Computed values

Compound, Space group, System, experimental value, Functional, Result
AlScB₄, Pmmm, -, -, DFT-HSE06, electronic DOS in a window of about ±0.4 eV centered on the Fermi energy 0.164 states/eV per atom
SrMgZnAgSi2, Cm, -, -, DFT-PBEsol, electronic DOS in a window of about ±0.4 eV centered on the Fermi energy 0.339 states/eV per atom; energy relative to the composition-weighted average of SrMgAg₂Si₂ and SrMgZn₂Si₂ in their P3̄m1 forms 8.836 meV per atom
iron distannide, Fmmm, -, "FeSn2 (C16 (CuAl2 type), I4/mcm): ordered moment 1.64 μB (for Fe, 5 K)", DFT-HSE06, electronic DOS in a window of about ±0.4 eV centered on the Fermi energy 0.321 states/eV per atom; maximum site-projected spin moment 2.928 μ_B
CSi₃, P2/m, -, -, HISS, electronic DOS in a window of about ±0.4 eV centered on the Fermi energy 0.073 states/eV per atom; frequency of the highest optical mode at Γ in the computed cell 866.5 cm-1
Al₂VNb₅, I4/mmm, -, -, DFT-HSE06, electronic DOS in a window of about ±0.4 eV centered on the Fermi energy 0.518 states/eV per atom; VRH shear modulus G 46.82 GPa; Hill Young's modulus E_H 128.4 GPa; frequency of the highest optical mode at Γ in the computed cell 322.5 cm-1; energy relative to the composition-weighted average of V₃Al and Nb₃Al in their P4/mmm forms 21.68 meV per atom; Hill-averaged Poisson ratio 0.371
Al₃RhNi, Cmcm, -, -, DFT-HSE06, electronic DOS in a window of about ±0.4 eV centered on the Fermi energy 0.259 states/eV per atom; VRH shear modulus G 48.80 GPa; Hill Young's modulus E_H 133.2 GPa; frequency of the highest optical mode at Γ in the computed cell 396.2 cm-1; energy relative to the composition-weighted average of Ni₂Al₃ and Rh₂Al₃ in their I4/mmm forms 11.15 meV per atom; Hill-averaged Poisson ratio 0.365
Ag₄Pd₅, I4/mmm, -, -, DFT (LDA), electronic DOS in a window of about ±0.4 eV centered on the Fermi energy 0.737 states/eV per atom
CdCo₂Sc, C2/m, -, -, DFT-PBEsol, electronic DOS in a window of about ±0.4 eV centered on the Fermi energy 1.083 states/eV per atom; spin polarisation near the Fermi level -52.68 %; frequency of the highest optical mode at Γ in the computed cell 258.3 cm-1; maximum site-projected spin moment 0.478 μ_B
Cd₂MgTeSe₂, C2/m, -, -, DFT-PBEsol, electronic DOS in a window of about ±0.4 eV centered on the Fermi energy 0.191 states/eV per atom; frequency of the highest optical mode at Γ in the computed cell 234.3 cm-1
ZrHf₂C, C2/m, -, -, optB88-vdW, electronic DOS in a window of about ±0.4 eV centered on the Fermi energy 0.850 states/eV per atom
K₂N₂Cl, C2/m, -, -, DFT-r2SCAN, electronic DOS in a window of about ±0.4 eV centered on the Fermi energy 0.486 states/eV per atom
Bi₃Y₃La₃Te₂Se, Cm, pressurized to 4 GPa, -, HISS, electronic DOS in a window of about ±0.4 eV centered on the Fermi energy 0.356 states/eV per atom
VZrGe, I4/mmm, -, -, TASK, electronic DOS in a window of about ±0.4 eV centered on the Fermi energy 0.522 states/eV per atom
La₄SeO, Cm, -, -, SCAN+rVV10, electronic DOS in a window of about ±0.4 eV centered on the Fermi energy 1.051 states/eV per atom
Al2PN, P-4m2, -, -, DFT-PBEsol, electronic DOS in a window of about ±0.4 eV centered on the Fermi energy 0.148 states/eV per atom; energy relative to the composition-weighted average of AlP and AlN in their F4̄3m forms 275.3 meV per atom
PbP, C2/m, -, -, optB88-vdW, electronic DOS in a window of about ±0.4 eV centered on the Fermi energy 0.452 states/eV per atom